Simulation summary

Crystal; Symmetry; System; Functional; Remark; out-of-plane strain ε⊥ for the (001) orientation [%]
Nb3TiCN3; P4/mmm; biaxially strained by -1% in the (001) plane; DFT-r2SCAN; -; 0.564
intermetallic BaAl4; I4/mmm; biaxially strained by +4.5% in the (001) plane; DFT (LDA); -; -3.740
iron cobalt oxide FeCoO2; P4/mmm; biaxially strained by -1.5% in the (001) plane; DFT-PBEsol; not the ground state; 1.733
Fe2Co2PtNi; P4mm; +2.4% biaxial strain in the (001) plane; DFT-PBE; -; -3.335
tetragonal HgAg2I4; -; biaxially strained by +1.2% in the (001) plane; DFT-PBEsol; -; -1.552
hafnium tin selenide HfSn3Se8; I-42m; biaxially strained by -0.75% in the (001) plane; DFT-PBEsol; -; 0.840
LiOH; P4/nmm; biaxially strained by -2% in the (001) plane; r2SCAN+D3(BJ); -; 2.270
Fe2Ti2Ba2As4O; I4/mmm; biaxially strained by +2.4% in the (001) plane; DFT-PBE; doubtful; -2.493
PtFeCo3Ni3; P4mm; -1.5% biaxial strain in the (001) plane; DFT-PBE; -; 1.917
copper sulfide Cu2S; I4_1/amd; biaxially strained by +0.75% in the (001) plane; DFT-PBEsol; -; -0.952
chalcopyrite GaAgSe2; -; biaxially strained by +4.5% in the (001) plane; DFT-PBEsol; -; -6.943
Ti7C3N4; I4mm; biaxially strained by +2% in the (001) plane; DFT-PBEsol; -; -0.847
intermetallic Ir2RhNiAl4; P4mm; biaxially strained by +0.75% in the (001) plane; DFT-PBE; -; -1.159
intermetallic MnFe5Ni6; P4/mmm; biaxially strained by -3% in the (001) plane; DFT-PBEsol; -; 2.839
SnGeO2; P4/nmm; biaxially strained by -1.5% in the (001) plane; rev-vdW-DF2; -; 0.953
ZrHfGe2O8; P422; biaxially strained by -2.4% in the (001) plane; DFT-PBEsol; -; 1.506